Computed values

LAK on r2SCAN geometries run on InGaZnO4 in the amorphous phase, O atom (neighbours Ga at 1.86 Å (which has 4 O), Zn at 1.91 Å (4 O), Zn at 2.10 Å (5 O), Ga at 2.29 Å (5 O); 2.37 Å from the defect) at an O vacancy (charge +2; the missing O was bonded to 2 In, 1 Ga and 1 Zn; nearest metals Ga at 2.2 Å, Zn at 2.4 Å, In at 2.4 Å, In at 3.0 Å and Zn at 3.4 Å) (remark: such values missed their lab check; a learned potential made the glass) finished: quadrupole coupling C_Q of ¹⁷O = -3.06 MHz, field-gradient asymmetry η = 0.46